Calculated properties

O_i defect in amorphous In-Ga-Zn oxide, cation ratio In:Ga:Zn = 1:2:1 (mean value over the sites) was studied in r²SCAN (remark: a learned potential made the glass; not checked against measurements, and a related check on crystals missed; the RPA puts such levels lower in energy), where its transition level below conduction band (0/-2) equals 0.97 eV.